{"compound": "InVTi", "space_group": "No. 107", "method": "LDA", "remark": "doubtful: it includes the strain energy of another functional's geometry", "energy relative to the composition-weighted average of V₂In and Ti₂In in their I4/mmm forms [meV atom⁻¹]": 80.36}
{"compound": "ZnIr₂Y₃Mg₃", "space_group": "No. 157", "system": "neutral Y vacancy, 27-atom supercell", "method": "r2SCAN+SOC", "density of states N(E) averaged over approximately EF ± 0.4 eV [states/eV per atom]": 0.589}
{"compound": "BeZnSn2As4", "space_group": "I-4", "system": "Bi substituting for Sn (site 1 of 2), 1 in 10", "method": "r2SCAN", "lattice parameter a [Å]": 5.751, "c [Å]": 11.58, "avg. dopant–NN distance (4 neighbors) [Å]": 2.793, "volume change per atom [%]": 0.986}
{"compound": "SnTiS₄(110) slab", "space_group": "No. 74", "system": "10.0 Å thick layer", "method": "HSE06", "electron affinity (EA) [eV]": 5.10}
{"compound": "Ni₂Co₃RuTa₂", "space_group": "No. 65", "method": "r2SCAN+rVV10", "formation energy per atom [eV atom⁻¹]": -0.23}
{"compound": "AgTeSe₄(110) slab", "space_group": "No. 13", "system": "7.9 Å thick layer", "method": "HISS", "remark": "doubtful: it includes the strain energy of another functional's geometry", "E_surf [J/m²]": 0.02}
{"compound": "IrMnBaAs₂(100) slab", "space_group": "No. 119", "system": "3.9 Å thick layer", "method": "PBEsol", "remark": "not the ground state", "density of states N(E) averaged over approximately EF ± 0.2 eV [states/eV per atom]": 0.509, "maximum spin magnetic moment on a single atom [μ_B]": 3.420}
{"compound": "K₂RbCs₃Sb₂", "space_group": "No. 156", "system": "Ba incorporated on the K sublattice (site 1 of 2), 1 of 8 replaced", "method": "LDA", "computed energy gap between occupied and unoccupied states [eV]": 0.000}
{"compound": "Ga₂InP₃", "space_group": "No. 31", "system": "neutral Ga on the P site (next to 4 Ga), 24-atom supercell", "method": "GAM", "remark": "doubtful: the moment doesn't fit the electron count, so bands are partly filled on this k-mesh", "net spin magnetisation per cell [μ_B]": 0.783, "maximum spin magnetic moment on a single atom [μ_B]": 0.117}
{"compound": "Cd₂RaP₂(112̄0) slab", "space_group": "No. 164", "system": "11.0 Å thick layer", "method": "r2SCAN", "E_surf [J/m²]": 0.62}
{"compound": "SrTe₃", "space_group": "No. 113", "method": "PBEsol", "remark": "without LO-TO splitting", "maximum zone-center phonon frequency (no LO-TO splitting) [cm⁻¹]": 157}
{"compound": "AgAsS", "space_group": "No. 62", "system": "neutral As on the S site, 48-atom cell, μi = μi(pure element)", "method": "r2SCAN+D3(BJ)", "energy of formation [eV]": 1.29}